crystal, system, functional, remark, overall reaction energy per atom removed [eV]
YF3 (010) surface, "reaction Y* + 3 F* + 2 PMe3(g) → Y vacancy + YF3(PMe3)2(g) at a top Y atom (originally bonded to 8 F), 1.66 nm² cell", rev-vdW-DF2//r2SCAN+rVV10, not checked against measurements, 3.66
F-terminated m-ZrO2(-111) (18.0 F nm⁻²), "reaction Zr* + 4 F* + 2 Ga(NMe2)3(g) → Zr vacancy + ZrF2(NMe2)2(g) + 2 GaF(NMe2)2(g) at a top Zr atom (originally bonded to 6 F; already out on the surface, 6.4 Å from its lattice site), in a rebuilt form of the surface, 1.33 nm² cell", RPBE//r2SCAN+rVV10, "r2SCAN+rVV10 missed its lab check on which materials etch; the surface has many rebuilt forms, and lower ones may exist; the surface is metastable, as it has a lower form", 1.56
LaCl3 (10-10) surface, "reaction La* + 3 Cl* + HNMe2(g) → La vacancy + LaCl2(NMe2)(g) + HCl(g) at a top La atom (originally bonded to 8 Cl), 1.96 nm² cell", RPBE//r2SCAN+rVV10, r2SCAN+rVV10 missed its lab check on which materials etch, 3.47
α-AlF3(11-20), "reaction Al* + 3 F* + 2 C2H6(g) → Al vacancy + AlF(C2H5)2(g) + 2 HF(g) at a top Al atom (originally bonded to 5 F), 1.39 nm² cell", r2SCAN+rVV10, this method missed its lab check on which materials etch, 8.29
LaF3 (0001) surface, "reaction La* + 3 F* + Htfac(g) → La vacancy + LaF2(tfac)(g) + HF(g) (tfac = trifluoroacetylacetonate) at a top La atom (originally bonded to 9 F), 1.33 nm² cell", RPBE//r2SCAN+rVV10, r2SCAN+rVV10 missed its lab check on which materials etch, 2.81
amorphous-phase HfOF2, "reaction Hf* + 4 F* + Ga(NMe2)3(g) → Hf vacancy + HfF3(NMe2)(g) + GaF(NMe2)2(g) at a top Hf atom (originally bonded to 6 F), 1.39 nm² cell", r2SCAN+rVV10, this method missed its lab check on which materials etch; one site of one small amorphous model, 3.32
LiF(100), "reaction Li* + F* + 2 N2H4(g) → Li vacancy + LiF(N2H4)2(g) at a top Li atom (originally bonded to 5 F), 1.18 nm² cell", RPBE//r2SCAN+rVV10, not checked against measurements, 1.73
CuCl (110) surface, "reaction Cu* + Cl* + 2 NH3(g) → Cu vacancy + CuCl(NH3)2(g) at a top Cu atom (originally bonded to 3 Cl), 1.60 nm² cell", RPBE//r2SCAN+rVV10, "not checked against measurements; the whole slab distorted, so it may not be the real surface", -0.02